First-principles data

[HSE06+SOC] GaAs0.375Sb0.625/In0.4375Al0.25Ga0.3125As0.4375Sb0.5625 on InP(001): conduction band lineup (In₀.₄₃₇₅Al₀.₂₅Ga₀.₃₁₂₅As₀.₄₃₇₅Sb₀.₅₆₂₅ measured from GaAs₀.₃₇₅Sb₀.₆₂₅) = 0.0415 eV, valence band lineup (GaAs₀.₃₇₅Sb₀.₆₂₅ measured from In₀.₄₃₇₅Al₀.₂₅Ga₀.₃₁₂₅As₀.₄₃₇₅Sb₀.₅₆₂₅) = -0.00460 eV, theoretical band gap Eg of GaAs₀.₃₇₅Sb₀.₆₂₅ = 0.648 eV, theoretical band gap Eg of In₀.₄₃₇₅Al₀.₂₅Ga₀.₃₁₂₅As₀.₄₃₇₅Sb₀.₅₆₂₅ = 0.685 eV
[dielectric-dependent PBE0] Sc₀.₈Mg₀.₂O₁.₄/4H-SiC interface (remark: a learned potential made the glass): theoretical forbidden gap width of the dielectric = 5.96 eV
[r²SCAN+rVV10 with HSE06 band edges] P4/mmm TiAlN2(001) [rock salt (100)] on F-43m BeS(110) (remark: this method failed a lab check: a barrier's change between two metals on one substrate): n-type Schottky barrier height = 0.751 eV, p-type Schottky barrier height = 3.33 eV
[HSE06+SOC] interface of Ge with Si grown on Si₀.₆₃Ge₀.₃₇(110): conduction band lineup (Si measured from Ge) = -0.368 eV, valence band lineup (Ge measured from Si) = 0.891 eV, theoretical band gap Eg of Ge = 0.491 eV, theoretical band gap Eg of Si = 1.01 eV [measured: the interface of Si with Ge: conduction band offset 0.26 eV (in size, capacitance-voltage), valence band offset 0.4 eV (in size, polycrystalline Ge film on n-type and p-type Si)]
[r²SCAN+rVV10] KH(100) (Fm3̄m)/Bi₂Te₃(0001) (R3̄m): work of separation (WoS) = 0.230 J/m², shortest distance across the interface = 3.32 angstrom, interface dipole potential = -0.920 eV
[r²SCAN+rVV10] BN(0001) (P6₃/mmc)/B(101̄1) (R3̄m): shortest distance across the interface = 1.72 angstrom, interface dipole potential = -1.13 eV
[r²SCAN+rVV10] Mo-terminated MoC(0001) with a Zn(0001) overlayer: interfacial cleavage energy = 3.02 J/m², work of adhesion (capped at twice the metal surface energy) = 1.15 J/m², contact angle = 0 °, interfacial spacing d = 2.24 angstrom
[r²SCAN+rVV10] V(100) (Im3̄m)/BaNb₄O₆(001) (P4/mmm): work of separation (WoS) = 3.84 J/m², shortest distance across the interface = 1.95 angstrom, contact potential Vc = 0.730 eV
[r²SCAN+rVV10] BeTe(110) (F4̄3m)/HfGeTe₄(010) (Cmc2₁), fit 2: work of separation (WoS) = 0.139 J/m², shortest distance across the interface = 3.70 angstrom, interface dipole potential = -0.0712 eV
[HSE06 with r²SCAN's spin-orbit shift] AlOCl on SbI3: theoretical band gap Eg of SbI₃ = 2.42 eV, theoretical band gap Eg of AlOCl = 7.51 eV
[r2SCAN meta-GGA] amorphous SiO2/HfO2 with an oxide layer of 75% Sr and 25% La (remark: a learned potential made the glass): ΔVT = -1.02 V, thickness increase = 2.64 angstrom, formation energy per cation from the crystalline oxide = -0.942 eV
[r²SCAN+rVV10] WN(101̄2) (P6̄m2)/Sc₂Te₃(001) (Fddd), fit 2 (remark: this method failed a lab check: work of separation): work of separation (WoS) = 1.52 J/m²